First-principles data

compound; case; theory; remark; shortest bond length between an O atom of the adsorbate and an Zr atom of the surface [Å]; shortest hydrogen bond (O-H···O), adsorbate H to acceptor [Å]; largest change in d(O–H) from the free to the adsorbed molecule [Å]; largest change in d(C–O) from the free to the adsorbed molecule [Å]; largest change in d(C–H) from the free to the adsorbed molecule [Å]
MeOH adsorbed on hydroxylated monoclinic ZrO2(-111), with 4.5 bridging OH per nm²; coverage 0.75 per nm², intact; r2SCAN+rVV10; a bond of the surface opens; 2.23; 1.45; 0.097; 0.007; 0.004